DFT results

| compound | system | functional | remark | Bader charge on the Ga atom [e] | Ga Bader volume [Å3] | magnetic moment per Ga atom [Bohr magnetons] | distance from Ga to its nearest neighbor [Å] |
|---|---|---|---|---|---|---|---|
| Ga at an Ta site in a-Ta40W35Si25 | sample mean, one value per site | r2SCAN meta-GGA | a learned potential made the glass | -0.08 | 14.2 | 0 | 2.54 |